First-principles data

rock-salt GeSe (Fm$\bar{3}$m) / r2SCAN / mass per unit volume 5.713 g/cm³ / average nearest-neighbour interatomic distance 2.803 Å / a-axis length 5.607 Å / mean distance d$_{avg}$ of the 6 nearest atoms from the Se site 2.803 Å [experiment: a = 5.73 Å (high-temperature cubic B1); GeSe (Pnma): density = 5.6 g/cm³]
Zn (P6/mmm) / PBE / mass per unit volume 6.936 g/cm³ / average nearest-neighbour interatomic distance 2.627 Å / a-axis length 4.405 Å / cell parameter along the c axis 2.794 Å / mean distance between the Zn site and its first-shell neighbors 2.824 Å [experiment: Zn (P63/mmc): density = 7.12 g/cm³ (typical engineering figure)]
YScGa$_{2}$N$_{4}$ (P2/m) / LDA / mass per unit volume 6.325 g/cm³ / average nearest-neighbour interatomic distance 2.170 Å / a-axis length 5.292 Å / length of lattice vector b 3.170 Å / cell parameter along the c axis 5.492 Å / conventional unit-cell parameter β 110.2 degrees
VNbC$_{2}$ (P4/mmm) / PBE / mass per unit volume 6.787 g/cm³ / average nearest-neighbour interatomic distance 2.167 Å
Ag5CuSb2 (Pm) / PBEsol / mass per unit volume 9.774 g/cm³ / average nearest-neighbour interatomic distance 2.848 Å / a-axis length 5.193 Å / length of lattice vector b 4.706 Å / cell parameter along the c axis 5.886 Å / conventional unit-cell parameter β 91.03 degrees
ZrOSe (F$\bar{4}$3m) / r2SCAN / mass per unit volume 5.820 g/cm³ / average nearest-neighbour interatomic distance 2.584 Å / a-axis length 5.967 Å / mean distance d$_{avg}$ of the 4 nearest atoms from the Se site 2.584 Å
SiGe (I-4m2) / PBEsol / mass per unit volume 5.002 g/cm³ / average nearest-neighbour interatomic distance 2.559 Å / a-axis length 4.930 Å / cell parameter along the c axis 2.751 Å / mean distance d$_{avg}$ of the 6 nearest atoms from the Si site 2.623 Å
SnW3Se6Te2 (Pm) / PBE+D3(BJ) / mass per unit volume 8.554 g/cm³ / average nearest-neighbour interatomic distance 2.588 Å / a-axis length 6.193 Å / length of lattice vector b 3.406 Å / cell parameter along the c axis 12.88 Å / conventional unit-cell parameter β 90.57 degrees